Simulation summary

tetragonal ScPd₉Cu₂ (space group P4/mmm) / r²SCAN / real part of the dielectric constant at a wavelength of 633 nm -9.0 / ε2 at 633 nm 18
tetragonal BaRu₂P₂ (space group I4/mmm) / r²SCAN / real part of the dielectric constant at a wavelength of 633 nm 2.2 / ε2 at 633 nm 15
Cu3Au2Zn4 (space group C2/m) / r²SCAN / real part of the dielectric constant at a wavelength of 633 nm -12 / ε2 at 633 nm 7.1
Ca2CuAg (space group Amm2) / r²SCAN / real part of the dielectric constant at a wavelength of 633 nm -11 / ε2 at 633 nm 12
CaCoRuSi2 (space group I-4m2) / r²SCAN / real part of the dielectric constant at a wavelength of 633 nm 0.72 / ε2 at 633 nm 15
orthorhombic Ir₄AlB₃ (space group Pmmm) / r²SCAN / real part of the dielectric constant at a wavelength of 633 nm 5.9 / ε2 at 633 nm 14
rhombohedral ZnGaSn₂ (space group R3m) / r²SCAN / real part of the dielectric constant at a wavelength of 633 nm -25 / ε2 at 633 nm 21
tetragonal Na₂Au (space group I4/mcm) / r²SCAN / real part of the dielectric constant at a wavelength of 633 nm -11 / ε2 at 633 nm 3.2
tetragonal ScMgRh₂ (space group P4/mmm) / r²SCAN / real part of the dielectric constant at a wavelength of 633 nm -0.62 / ε2 at 633 nm 18
tetragonal Ti₂TaAg (space group P4/mmm) / r²SCAN / real part of the dielectric constant at a wavelength of 633 nm -8.5 / ε2 at 633 nm 22
MgIr2Cu (space group C2/m) / r²SCAN / real part of the dielectric constant at a wavelength of 633 nm -6.1 / ε2 at 633 nm 27
cubic TiVW₂ (space group F-43m) / r²SCAN / real part of the dielectric constant at a wavelength of 633 nm 2.7 / ε2 at 633 nm 22